DFT results

[revTPSS] Rh3Ni2 (space group R-3m) (remark: doubtful: it includes the strain energy of another functional's geometry): formation energy from the elements = 0.1 eV atom⁻¹
[DFT-PBEsol] Cs2TcFCl5 (space group I4mm): formation energy from the elements = -1.5 eV atom⁻¹
[DFT (LDA)] CrIrGa (space group P3m1) (remark: doubtful: it includes the strain energy of another functional's geometry): formation energy from the elements = -0.1 eV atom⁻¹
[optB88-vdW] SrYZn2Ga2 (space group P-3m1) (remark: doubtful: it includes the strain energy of another functional's geometry): formation energy from the elements = -0.5 eV atom⁻¹
[DFT-r2SCAN] BaCu2Sn2 (space group P4/nmm): formation energy from the elements = -0.4 eV atom⁻¹
[r2SCAN-L] Ga4Al3P3Sb4 (space group R3m) (remark: doubtful: it includes the strain energy of another functional's geometry): formation energy from the elements = -0.3 eV atom⁻¹
[DFT (LDA)] PtAuSb2 (space group P-3m1): formation energy from the elements = -0.1 eV atom⁻¹
[MACE-MPA-0 (machine-learned potential)] YLuNi2In4 (space group Amm2): formation energy from the elements = -0.4 eV atom⁻¹